1. BaLi2SiTe3Se (space group Cm): PBEsol electron band mass 0.34 mₑ
2. monoclinic Al<sub>2</sub>Se<sub>2</sub>S (space group Cm): r2SCAN+D3(BJ) (remark: doubtful) electron band mass 0.38 mₑ
3. triclinic BiP<sub>3</sub>O<sub>4</sub>F<sub>4</sub> (space group P1): r2SCAN+D3(BJ) electron band mass 0.77 mₑ
4. monoclinic Mg<sub>2</sub>Cd<sub>2</sub>HgSeTe<sub>4</sub> (space group Cm): r2SCAN electron band mass 0.13 mₑ
5. trigonal HgAlSI (space group P3m1): r2SCAN electron band mass 0.27 mₑ
6. Na2InScSeS3 (space group Pm): r2SCAN+SOC electron band mass 0.43 mₑ
7. monoclinic PbZn<sub>3</sub>S<sub>2</sub>Se<sub>2</sub> (space group Pm): HISS electron band mass 0.50 mₑ
8. trigonal AlAsGeSe (space group P3m1): r2SCAN+D3(BJ) electron band mass 0.43 mₑ
9. monoclinic NaLiCa<sub>2</sub>AsP (space group Pm), 2/2 superlattice: r2SCAN+D3(BJ) (remark: doubtful) electron band mass 0.63 mₑ
10. rhombohedral La<sub>2</sub>ZnPtO<sub>6</sub> (space group R-3): HSE06 electron band mass 1.00 mₑ
11. rhombohedral YTl<sub>2</sub>InCl<sub>6</sub> (space group R3): PBEsol (remark: doubtful) electron band mass 0.95 mₑ
12. monoclinic KLi<sub>5</sub>F<sub>6</sub> (space group C2/m): mBJ electron band mass 0.81 mₑ
13. tetragonal BeZn<sub>2</sub>S<sub>2</sub>Se (space group I-4m2): SOGGA electron band mass 0.19 mₑ
14. BaBi2S2O4 (space group C2): r2SCAN+D3(BJ) electron band mass 0.35 mₑ
15. tetragonal CsAgPo (space group P4/nmm): r2SCAN electron band mass 0.13 mₑ
16. tetragonal Mg<sub>2</sub>BeZnSe<sub>4</sub> (space group I-42m): r2SCAN electron band mass 0.21 mₑ
17. AgCuGa₂SeSTe₂ (space group P1, triclinic): PBEsol (remark: doubtful: the gap is so narrow that the bands may be inverted) electron band mass 0.04 mₑ
18. tetragonal Cd<sub>4</sub>STe<sub>3</sub> (space group I-42m): HSE06 electron band mass 0.11 mₑ
19. CdGaAsSe (space group R3m): LMBJ electron band mass 0.09 mₑ
20. orthorhombic Cd<sub>3</sub>ZnTe<sub>3</sub>S (space group Pmm2): PBEsol electron band mass 0.06 mₑ
21. trigonal Hf<sub>4</sub>SSe<sub>7</sub> (space group P3m1): optB86b-vdW electron band mass 0.46 mₑ
22. trigonal BaBeAsH (space group P3m1): HSE06 electron band mass 0.76 mₑ
23. monoclinic Ba<sub>2</sub>HgO<sub>2</sub>Cl<sub>2</sub> (space group C2/m): PBEsol electron band mass 0.60 mₑ
24. monoclinic K<sub>2</sub>AcAlSe<sub>4</sub> (space group P2/m): r2SCAN electron band mass 0.23 mₑ
25. triclinic SnZrI<sub>4</sub>Cl<sub>2</sub> (space group P-1): LDA electron band mass 0.32 mₑ
26. Pb2OSe (space group I-42d): r2SCAN electron band mass 0.36 mₑ
27. Na3In3Se2S4 (space group C2/m): r2SCAN (remark: doubtful) electron band mass 0.19 mₑ
28. BaGaAlS4 (space group P4/nbm): LDA electron band mass 0.40 mₑ
29. Ag3Al2GaO6 (space group C2/m): vdW-DF2 electron band mass 0.35 mₑ
30. BeZn4S4Se (space group R3m): r2SCAN+D4 electron band mass 0.21 mₑ
31. trigonal BiGaSeO<sub>6</sub> (space group P312): optB86b-vdW electron band mass 0.82 mₑ
32. FrScTe2 (space group P63/mmc): HSE06 electron band mass 0.51 mₑ